Formula & Case & Functional & Remark & ⁶⁹Ga quadrupolar coupling constant C_Q [MHz] & Integrated spin magnetization in the atom's Voronoi volume [electrons] \\
\hline
GaN & vacancy–manganese defect pair (V_{Ga}–Mn_{Ga}), charge 0, spin 5/2, about Cs symmetry, nucleus: Ga with 4 N at 1.93 to 1.95 Å, 4.51 Å from the atom with the most spin, mean of 2 alike & PBEsol on HSE06 geometries & may be spin-contaminated; not a gapped ground state in this method & 10.2 & -0.001 \\